Simulation summary

HSE06 ΔSCF on r²SCAN+rVV10 geometries run on α-cristobalite SiO2(101) slab with single (Q3) silanols at a coverage of 4.9 nm⁻², surface O atom (bonded to Si, and to Hf of the adsorbate; 0.3 Å below the adsorbate-free surface's top heavy atom) beside the adsorbed product of the step O-Hf(OMe)3* + H2O → O-Hf(OH)(OMe)2* + MeOH (earlier: Hf(OMe)4 monomer binds at O-H and loses OMe as MeOH), at a coverage of 0.61/nm² (remark: its lab check passed, but had no case like this; the product may have lower forms) finished: BE(O 1s) relative to E_vac of the surface prior to adsorption (single-line experimental calibration) = 537.00 eV, O 1s CLS relative to the substrate component = -0.95 eV